Simulation summary

mTASK predicts that trigonal LaHfSbO6 (P312) (remark: doubtful: the run may have ended in a false, metastable or unconverged electronic or spin state) has a hole mass (harmonic mean over directions) of 2.344 m_e.
LDA gives monoclinic Sc4Sb2Se9 (Cm) a hole mass (harmonic mean over directions) of 0.804 m_e.
PBEsol gives rhombohedral Mg2CdZn4O7 (R3m) a hole mass (harmonic mean over directions) of 0.526 m_e.
LDA predicts that triclinic C12H12N2Te2 (P-1) has a hole mass (harmonic mean over directions) of 1.314 m_e.
PBEsol predicts that monoclinic Y2C3N6 (C2/m) (uniaxial [010] strain of +2%) (remark: doubtful) has a hole mass (harmonic mean over directions) of 1.482 m_e.
PBEsol+D3 predicts that CO2-III (Cmce) (at 2 GPa) has a hole mass (harmonic mean over directions) of 2.232 m_e.
r2SCAN+D3(BJ)-ATM gives C6H14N4O4Se2 (P-1) (remark: doubtful) a hole mass (harmonic mean over directions) of 1.968 m_e.
SCAN+rVV10 predicts that rhombohedral AlB4P3As2 (R3m) has a hole mass (harmonic mean over directions) of 0.373 m_e.
TPSS predicts that trigonal Li14P2N6O3 (P-3) (+2.4% (0001) biaxial strain, out-of-plane dimension fixed) (remark: doubtful) has a hole mass (harmonic mean over directions) of 2.618 m_e.
r2SCAN predicts that orthorhombic bismuth orthoniobate (BiNbO4) (Cmc21) (uniaxial [100] strain of +2%) has a hole mass (harmonic mean over directions) of 1.407 m_e, an energy relative to the unstrained cell of 4.829 meV/atom and a uniaxial stress, positive in tension of 5.708 GPa.
r2SCAN gives rhombohedral Pb5HgSSe5 (R3) a hole mass (harmonic mean over directions) of 0.319 m_e.
MS1 predicts that monoclinic dimagnesium diphosphate (Mg2P2O7) (P21/c) (at the lattice parameters of Fe2P2O7) has a hole mass (harmonic mean over directions) of 3.243 m_e.
r2SCAN+rVV10 predicts that monoclinic Sn2H2Cl4 (P21/c) (under 0.5 GPa pressure) has a hole mass (harmonic mean over directions) of 1.904 m_e.
MGGAC predicts that PbTiO3 (Amm2) has a hole mass (harmonic mean over directions) of 0.465 m_e.
r2SCAN predicts that trigonal AgLi2IrH6 (P-3m1) has a hole mass (harmonic mean over directions) of 0.674 m_e.
optB86b-vdW predicts that C18H8N4O2 (C2/m) has a hole mass (harmonic mean over directions) of 1.946 m_e.